Calculated properties

Task: estimate the HISS result for SnS<sub>2</sub> (Pnnm) (on the lattice of PbS2).
Answer: computed minimum direct energy gap 1.481 eV
Measurements on unstrained SnS2 (CdI2 type (C6), P-3m1) find a smallest direct gap of 2.88 eV (direct transition, optical absorption).

Q: What does HSE06 hybrid DFT give for ordered Cs<sub>0.5</sub>K<sub>0.5</sub>InO (Cm)?
A: The computed minimum direct energy gap is 1.934 eV, the hole eff. mass (directional harmonic avg.) is 1.069 m_0, the G<sub>H</sub> is 11.68 GPa, the Young's modulus (Voigt–Reuss–Hill average) is 29.39 GPa, the Poisson's ratio ν<sub>H</sub> in the Hill approximation is 0.258 and the v<sub>L</sub> (polycrystal) is 2.798 km s⁻¹.